Computed values

wurtzite Al<sub>0.67</sub>Sc<sub>0.33</sub>N with Zn on 4.17% of the cation sites and O on 4.17% of the anion sites, stress-free, single Al<sub>30</sub>Sc<sub>16</sub>Zn<sub>2</sub>N<sub>46</sub>O<sub>2</sub> special quasirandom structure, collective polarization reversal through the hexagonal-BN-like intermediate / HSE06 on r²SCAN+rVV10 geometries / calculated band gap (at the transition state): 2.84 eV
amorphous In-Ga-Zn oxide (In:Ga:Zn = 2:3:1), H atom (neighbours Ga at 1.63 Å (which has 4 O), Ga at 2.00 Å (5 O); nearest O at 2.41 and 2.53 Å) at an O vacancy with one H 4.0 Å away (charge 0; as H on metal; the missing O was bonded to 2 In and 2 Ga; the metals nearest to the vacant site are In at 1.7 Å, Zn at 1.8 Å, Ga at 2.2 Å, Ga at 3.2 Å and Ga at 3.6 Å) / LAK on r²SCAN geometries (remark: a learned potential made the glass; it may ionize in a larger cell; this form is never the stable one in HSE06) / integrated s spin density within the atom's PAW sphere: 0.007 electrons